Task: estimate the ωB97M-V//ωB97X-D3(BJ) result for the silylation channel of the gas-phase MoO2I2 + SiH2Cl2 reaction leading to MoO2(SiHCl2)I + HI.
Answer: ratio of the Eckart tunneling-corrected to the uncorrected rate constant for the highest TS at 100 °C 1, ratio of the Eckart tunneling-corrected to the uncorrected rate constant for the highest TS at 200 °C 1, ratio of the Eckart tunneling-corrected to the uncorrected rate constant for the highest TS at 300 °C 1 and ratio of the Eckart tunneling-corrected to the uncorrected rate constant for the highest TS at 400 °C 1

Task: estimate the ωB97M-V//ωB97X-D3(BJ) result for the gas-phase proton-transfer reaction WCl6 + PH3 → W(PH2)Cl5 + HCl.
Answer: ratio of the Eckart tunneling-corrected to the uncorrected rate constant for the highest TS at 100 °C 1.2, ratio of the Eckart tunneling-corrected to the uncorrected rate constant for the highest TS at 200 °C 1.1, ratio of the Eckart tunneling-corrected to the uncorrected rate constant for the highest TS at 300 °C 1.1 and ratio of the Eckart tunneling-corrected to the uncorrected rate constant for the highest TS at 400 °C 1.1

Task: estimate the ωB97M-V//ωB97X-D3(BJ) result for the gas-phase addition VOCl3 + CH3OH → V(CH3O)(OH)Cl3.
Answer: ratio of the Eckart tunneling-corrected to the uncorrected rate constant for the highest TS at 100 °C 5.6

Q: What does ωB97M-V//ωB97X-D3(BJ) give for the gas-phase abstraction Ru(cymene)(chd) + CH3 → Ru(cyclo[C(C(CH3)2)CHCHC(CH3)CHCH])(chd) + CH4 (chd: 1,3-cyclohexadiene, cymene: p-cymene)?
A: The ratio of the Eckart tunneling-corrected to the uncorrected rate constant for the highest TS at 100 °C is 5.6, the ratio of the Eckart tunneling-corrected to the uncorrected rate constant for the highest TS at 200 °C is 2.8, the ratio of the Eckart tunneling-corrected to the uncorrected rate constant for the highest TS at 300 °C is 2 and the ratio of the Eckart tunneling-corrected to the uncorrected rate constant for the highest TS at 400 °C is 1.7.

Task: estimate the ωB97M-V//ωB97X-D3(BJ) result for the gas-phase proton-transfer reaction SiH2ClOH + H2O → SiH2(OH)2 + HCl.
Answer: ratio of the Eckart tunneling-corrected to the uncorrected rate constant for the highest TS at 100 °C 1, ratio of the Eckart tunneling-corrected to the uncorrected rate constant for the highest TS at 200 °C 1, ratio of the Eckart tunneling-corrected to the uncorrected rate constant for the highest TS at 300 °C 1 and ratio of the Eckart tunneling-corrected to the uncorrected rate constant for the highest TS at 400 °C 1

Q: What does ωB97M-V//ωB97X-D3(BJ) give for the gas-phase reaction Hf(MeCp)2(CH3)2 + Si(OH)(CH3)(OSiH3)2 → Hf(OSi(CH3)(OSiH3)2)(MeCp)2(CH3) + CH4 (second reactant: a molecular model of a silanol beside a methyl; surface modeled: a low-k organosilicate)?
A: The ratio of the Eckart tunneling-corrected to the uncorrected rate constant for the highest TS at 100 °C is 1, the ratio of the Eckart tunneling-corrected to the uncorrected rate constant for the highest TS at 200 °C is 1, the ratio of the Eckart tunneling-corrected to the uncorrected rate constant for the highest TS at 300 °C is 1 and the ratio of the Eckart tunneling-corrected to the uncorrected rate constant for the highest TS at 400 °C is 1.

Task: estimate the ωB97M-V//ωB97X-D3(BJ) result for gas-phase ligand exchange between GeH3CH3 and Al(CH3)3 to form GeH2(CH3)2 and AlH(CH3)2.
Answer: ratio of the Eckart tunneling-corrected to the uncorrected rate constant for the highest TS at 100 °C 1.1, ratio of the Eckart tunneling-corrected to the uncorrected rate constant for the highest TS at 200 °C 1, ratio of the Eckart tunneling-corrected to the uncorrected rate constant for the highest TS at 300 °C 1 and ratio of the Eckart tunneling-corrected to the uncorrected rate constant for the highest TS at 400 °C 1

Task: estimate the ωB97M-V//ωB97X-D3(BJ) result for the vapor-phase oxidative addition (OA) step Ru(CO)4 + H2S → RuH(SH)(CO)4.
Answer: ratio of the Eckart tunneling-corrected to the uncorrected rate constant for the highest TS at 100 °C 1, ratio of the Eckart tunneling-corrected to the uncorrected rate constant for the highest TS at 200 °C 1, ratio of the Eckart tunneling-corrected to the uncorrected rate constant for the highest TS at 300 °C 1 and ratio of the Eckart tunneling-corrected to the uncorrected rate constant for the highest TS at 400 °C 1

Q: What does ωB97M-V//ωB97X-D3(BJ) give for the gas-phase abstraction YCl3 + CH3 → YCl2 + CH3Cl?
A: The ratio of the Eckart tunneling-corrected to the uncorrected rate constant for the highest TS at 100 °C is 1, the ratio of the Eckart tunneling-corrected to the uncorrected rate constant for the highest TS at 200 °C is 1, the ratio of the Eckart tunneling-corrected to the uncorrected rate constant for the highest TS at 300 °C is 1 and the ratio of the Eckart tunneling-corrected to the uncorrected rate constant for the highest TS at 400 °C is 1.

Q: What does ωB97M-V//ωB97X-D3(BJ) give for the gas-phase proton-transfer reaction SiBr3NH2 + NH3 → SiBr2(NH2)2 + HBr?
A: The ratio of the Eckart tunneling-corrected to the uncorrected rate constant for the highest TS at 100 °C is 1, the ratio of the Eckart tunneling-corrected to the uncorrected rate constant for the highest TS at 200 °C is 1, the ratio of the Eckart tunneling-corrected to the uncorrected rate constant for the highest TS at 300 °C is 1 and the ratio of the Eckart tunneling-corrected to the uncorrected rate constant for the highest TS at 400 °C is 1.

Task: estimate the ωB97M-V//ωB97X-D3(BJ) result for the gas-phase protolysis Ni(Me-amd)2 + N2H4 → Ni(Me-amd)(NH2NH) + HMe-amd (HMe-amd: N,N'-dimethylacetamidine, Me-amd: N,N'-dimethylacetamidinate).
Answer: ratio of the Eckart tunneling-corrected to the uncorrected rate constant for the highest TS at 100 °C 1, ratio of the Eckart tunneling-corrected to the uncorrected rate constant for the highest TS at 200 °C 1, ratio of the Eckart tunneling-corrected to the uncorrected rate constant for the highest TS at 300 °C 1 and ratio of the Eckart tunneling-corrected to the uncorrected rate constant for the highest TS at 400 °C 1

Task: estimate the ωB97M-V//ωB97X-D3(BJ) result for the gas-phase proton-transfer reaction TiBr4 + PH3 → Ti(PH2)Br3 + HBr.
Answer: ratio of the Eckart tunneling-corrected to the uncorrected rate constant for the highest TS at 100 °C 1.3, ratio of the Eckart tunneling-corrected to the uncorrected rate constant for the highest TS at 200 °C 1.2, ratio of the Eckart tunneling-corrected to the uncorrected rate constant for the highest TS at 300 °C 1.1 and ratio of the Eckart tunneling-corrected to the uncorrected rate constant for the highest TS at 400 °C 1.1

Q: What does ωB97M-V//ωB97X-D3(BJ) give for gas-phase ligand exchange between WOF4 and Ga(CH3)3 to form WO(CH3)F3 and Ga(CH3)2F?
A: The ratio of the Eckart tunneling-corrected to the uncorrected rate constant for the highest TS at 100 °C is 1, the ratio of the Eckart tunneling-corrected to the uncorrected rate constant for the highest TS at 200 °C is 1, the ratio of the Eckart tunneling-corrected to the uncorrected rate constant for the highest TS at 300 °C is 1 and the ratio of the Eckart tunneling-corrected to the uncorrected rate constant for the highest TS at 400 °C is 1.

Q: What does ωB97M-V//ωB97X-D3(BJ) give for Ir(cod)Cp(g) + CH3OH(g) → Ir(CH3O)(cod)(g) + CpH(g) (cod: 1,5-cyclooctadiene)?
A: The ratio of the Eckart tunneling-corrected to the uncorrected rate constant for the highest TS at 100 °C is 1, the ratio of the Eckart tunneling-corrected to the uncorrected rate constant for the highest TS at 200 °C is 1, the ratio of the Eckart tunneling-corrected to the uncorrected rate constant for the highest TS at 300 °C is 1 and the ratio of the Eckart tunneling-corrected to the uncorrected rate constant for the highest TS at 400 °C is 1.

Q: What does ωB97M-V//ωB97X-D3(BJ) give for the gas-phase abstraction Pt(CH3)3Cp + NH2 → Pt(CH2)(CH3)2Cp + NH3?
A: The ratio of the Eckart tunneling-corrected to the uncorrected rate constant for the highest TS at 100 °C is 6.6, the ratio of the Eckart tunneling-corrected to the uncorrected rate constant for the highest TS at 200 °C is 3.2, the ratio of the Eckart tunneling-corrected to the uncorrected rate constant for the highest TS at 300 °C is 2.2 and the ratio of the Eckart tunneling-corrected to the uncorrected rate constant for the highest TS at 400 °C is 1.8.

Task: estimate the ωB97M-V//ωB97X-D3(BJ) result for the gas-phase protolysis Rh(cod)Cp + HBr → Rh(cod)Br + CpH (cod: 1,5-cyclooctadiene).
Answer: ratio of the Eckart tunneling-corrected to the uncorrected rate constant for the highest TS at 100 °C 1, ratio of the Eckart tunneling-corrected to the uncorrected rate constant for the highest TS at 200 °C 1, ratio of the Eckart tunneling-corrected to the uncorrected rate constant for the highest TS at 300 °C 1 and ratio of the Eckart tunneling-corrected to the uncorrected rate constant for the highest TS at 400 °C 1

Q: What does ωB97M-V//ωB97X-D3(BJ) give for the gas-phase ligand exchange NbH3Cp2 + AlCl3 → NbH3CpCl + AlCpCl2?
A: The ratio of the Eckart tunneling-corrected to the uncorrected rate constant for the highest TS at 100 °C is 1, the ratio of the Eckart tunneling-corrected to the uncorrected rate constant for the highest TS at 200 °C is 1, the ratio of the Eckart tunneling-corrected to the uncorrected rate constant for the highest TS at 300 °C is 1 and the ratio of the Eckart tunneling-corrected to the uncorrected rate constant for the highest TS at 400 °C is 1.

Task: estimate the ωB97M-V//ωB97X-D3(BJ) result for the gas-phase protolysis SiHCl2CH3 + HCl → SiHCl3 + CH4.
Answer: ratio of the Eckart tunneling-corrected to the uncorrected rate constant for the highest TS at 100 °C 1.3, ratio of the Eckart tunneling-corrected to the uncorrected rate constant for the highest TS at 200 °C 1.1, ratio of the Eckart tunneling-corrected to the uncorrected rate constant for the highest TS at 300 °C 1.1 and ratio of the Eckart tunneling-corrected to the uncorrected rate constant for the highest TS at 400 °C 1.1

Q: What does ωB97M-V//ωB97X-D3(BJ) give for the gas-phase protolysis Pt(MeCp)(CH3)2(OH) + H2O → Pt(MeCp)(CH3)(OH)2 + CH4?
A: The ratio of the Eckart tunneling-corrected to the uncorrected rate constant for the highest TS at 100 °C is 5.2, the ratio of the Eckart tunneling-corrected to the uncorrected rate constant for the highest TS at 200 °C is 2.5, the ratio of the Eckart tunneling-corrected to the uncorrected rate constant for the highest TS at 300 °C is 1.8 and the ratio of the Eckart tunneling-corrected to the uncorrected rate constant for the highest TS at 400 °C is 1.5.

Q: What does ωB97M-V//ωB97X-D3(BJ) give for the gas-phase ligand exchange PtH(CH3)2Cp + AlH3 → PtH2(CH3)Cp + AlH2(CH3)?
A: The ratio of the Eckart tunneling-corrected to the uncorrected rate constant for the highest TS at 100 °C is 1.1, the ratio of the Eckart tunneling-corrected to the uncorrected rate constant for the highest TS at 200 °C is 1, the ratio of the Eckart tunneling-corrected to the uncorrected rate constant for the highest TS at 300 °C is 1 and the ratio of the Eckart tunneling-corrected to the uncorrected rate constant for the highest TS at 400 °C is 1.

Q: What does ωB97M-V//ωB97X-D3(BJ) give for the gas-phase proton-transfer reaction W(OH)3Cl3 + H2O → W(OH)4Cl2 + HCl?
A: The ratio of the Eckart tunneling-corrected to the uncorrected rate constant for the highest TS at 100 °C is 1.2, the ratio of the Eckart tunneling-corrected to the uncorrected rate constant for the highest TS at 200 °C is 1.1, the ratio of the Eckart tunneling-corrected to the uncorrected rate constant for the highest TS at 300 °C is 1.1 and the ratio of the Eckart tunneling-corrected to the uncorrected rate constant for the highest TS at 400 °C is 1.1.

Task: estimate the ωB97M-V//ωB97X-D3(BJ) result for the gas-phase reaction Ru(acac)2(CO) + C6H5OH → RuH(OC6H5)(acac)2(CO) (second reactant: a molecular model of a phenolic hydroxyl; surface modeled: an oxidised carbon mask, or a resist; acac: acetylacetonate).
Answer: κ_Eck at 100 °C for the highest TS along the path on the singlet PES 1, κ_Eck at 200 °C for the highest TS along the path on the singlet PES 1, κ_Eck at 300 °C for the highest TS along the path on the singlet PES 1 and κ_Eck at 400 °C for the highest TS along the path on the singlet PES 1

Q: What does ωB97M-V//ωB97X-D3(BJ) give for the gas-phase proton-transfer reaction SiHFI2 + HF → SiF2I2 + H2?
A: The ratio of the Eckart tunneling-corrected to the uncorrected rate constant for the highest TS at 100 °C is 2.4, the ratio of the Eckart tunneling-corrected to the uncorrected rate constant for the highest TS at 200 °C is 1.7, the ratio of the Eckart tunneling-corrected to the uncorrected rate constant for the highest TS at 300 °C is 1.4 and the ratio of the Eckart tunneling-corrected to the uncorrected rate constant for the highest TS at 400 °C is 1.3.

Task: estimate the ωB97M-V//ωB97X-D3(BJ) result for the gas-phase proton-transfer reaction AlH(CH3O)(CH3) + CH3OH → AlH(CH3O)2 + CH4.
Answer: ratio of the Eckart tunneling-corrected to the uncorrected rate constant for the highest TS at 100 °C 1, ratio of the Eckart tunneling-corrected to the uncorrected rate constant for the highest TS at 200 °C 1, ratio of the Eckart tunneling-corrected to the uncorrected rate constant for the highest TS at 300 °C 1 and ratio of the Eckart tunneling-corrected to the uncorrected rate constant for the highest TS at 400 °C 1

Task: estimate the ωB97M-V//ωB97X-D3(BJ) result for the gas-phase proton-transfer reaction BBr3 + CH3CH2OH → BBr2OCH2CH3 + HBr.
Answer: ratio of the Eckart tunneling-corrected to the uncorrected rate constant for the highest TS at 100 °C 1.2, ratio of the Eckart tunneling-corrected to the uncorrected rate constant for the highest TS at 200 °C 1.1, ratio of the Eckart tunneling-corrected to the uncorrected rate constant for the highest TS at 300 °C 1.1 and ratio of the Eckart tunneling-corrected to the uncorrected rate constant for the highest TS at 400 °C 1

Task: estimate the ωB97M-V//ωB97X-D3(BJ) result for the gas-phase abstraction Ru(dmbd)(CO)3 + Br → Ru(CH3C(CH2)C(CH2)CH2)(CO)3 + HBr (dmbd: 2,3-dimethylbutadiene).
Answer: ratio of the Eckart tunneling-corrected to the uncorrected rate constant for the highest TS at 100 °C 1, ratio of the Eckart tunneling-corrected to the uncorrected rate constant for the highest TS at 200 °C 1, ratio of the Eckart tunneling-corrected to the uncorrected rate constant for the highest TS at 300 °C 1 and ratio of the Eckart tunneling-corrected to the uncorrected rate constant for the highest TS at 400 °C 1

Q: What does ωB97M-V//ωB97X-D3(BJ) give for the gas-phase addition Mo((CH3)3CN)2Cl2 + BH3 → MoH(BH2NC(CH3)3)((CH3)3CN)Cl2?
A: The ratio of the Eckart tunneling-corrected to the uncorrected rate constant for the highest TS at 100 °C is 1, the ratio of the Eckart tunneling-corrected to the uncorrected rate constant for the highest TS at 200 °C is 1, the ratio of the Eckart tunneling-corrected to the uncorrected rate constant for the highest TS at 300 °C is 1 and the ratio of the Eckart tunneling-corrected to the uncorrected rate constant for the highest TS at 400 °C is 1.

Q: What does ωB97M-V//ωB97X-D3(BJ) give for the gas-phase proton-transfer reaction Zr(OH)F3 + H2O → Zr(OH)2F2 + HF?
A: The ratio of the Eckart tunneling-corrected to the uncorrected rate constant for the highest TS at 100 °C is 1, the ratio of the Eckart tunneling-corrected to the uncorrected rate constant for the highest TS at 200 °C is 1, the ratio of the Eckart tunneling-corrected to the uncorrected rate constant for the highest TS at 300 °C is 1 and the ratio of the Eckart tunneling-corrected to the uncorrected rate constant for the highest TS at 400 °C is 1.

Q: What does ωB97M-V//ωB97X-D3(BJ) give for the Zn(C2H4)(C2H5) + OH abstraction channel of the gas-phase O + Zn(C2H5)2 reaction?
A: The ratio of the Eckart tunneling-corrected to the uncorrected rate constant for the highest TS at 100 °C is 1, the ratio of the Eckart tunneling-corrected to the uncorrected rate constant for the highest TS at 200 °C is 1, the ratio of the Eckart tunneling-corrected to the uncorrected rate constant for the highest TS at 300 °C is 1 and the ratio of the Eckart tunneling-corrected to the uncorrected rate constant for the highest TS at 400 °C is 1.

Q: What does ωB97M-V//ωB97X-D3(BJ) give for the abstraction Al(CH3CH(CH3)O)(CH3)2 + F → Al(CH3C(CH3)O)(CH3)2 + HF in the gas phase?
A: The ratio of the Eckart tunneling-corrected to the uncorrected rate constant for the highest TS at 100 °C is 1, the ratio of the Eckart tunneling-corrected to the uncorrected rate constant for the highest TS at 200 °C is 1, the ratio of the Eckart tunneling-corrected to the uncorrected rate constant for the highest TS at 300 °C is 1 and the ratio of the Eckart tunneling-corrected to the uncorrected rate constant for the highest TS at 400 °C is 1.

Q: What does ωB97M-V//ωB97X-D3(BJ) give for gas-phase ligand exchange between TiF4 and BBr3 to form TiBrF3 and BBr2F?
A: The ratio of the Eckart tunneling-corrected to the uncorrected rate constant for the highest TS at 100 °C is 1, the ratio of the Eckart tunneling-corrected to the uncorrected rate constant for the highest TS at 200 °C is 1, the ratio of the Eckart tunneling-corrected to the uncorrected rate constant for the highest TS at 300 °C is 1 and the ratio of the Eckart tunneling-corrected to the uncorrected rate constant for the highest TS at 400 °C is 1.

Q: What does ωB97M-V//ωB97X-D3(BJ) give for the gas-phase ligand exchange V(N(CH3)2)4 + Si2H6 → VH(N(CH3)2)3 + CH3N(CH3)SiH2SiH3?
A: The ratio of the Eckart tunneling-corrected to the uncorrected rate constant for the highest TS at 100 °C is 1, the ratio of the Eckart tunneling-corrected to the uncorrected rate constant for the highest TS at 200 °C is 1, the ratio of the Eckart tunneling-corrected to the uncorrected rate constant for the highest TS at 300 °C is 1 and the ratio of the Eckart tunneling-corrected to the uncorrected rate constant for the highest TS at 400 °C is 1.